InGaZnO4 (amorphous, low density, 5.24 g/cm³), O atom (bonded to 1 In, 1 Ga and 1 Zn; 3.31 Å from the defect) at an O vacancy (charge 0; the missing O was bonded to 1 In, 1 Ga and 2 Zn; nearest metals Ga at 1.5 Å, In at 1.9 Å, Zn at 2.4 Å, Zn at 2.5 Å and Zn at 3.6 Å); r2SCAN (remark: such values missed their lab check; a learned potential made the glass); NQCC C_Q for ¹⁷O 4.19 MHz; quadrupolar asymmetry parameter ηQ 0.41